DFT results

monoclinic Eu4O4SeS (space group C2/m, no. 12) / PBEsol / calculated density 7.449 g/cm^3 / mean nearest-neighbor separation 2.425 angstrom / unit cell dimension a 15.11 angstrom / lattice constant b 3.854 angstrom / cell length c 6.679 angstrom / lattice parameter β (conventional cell) 116.2 °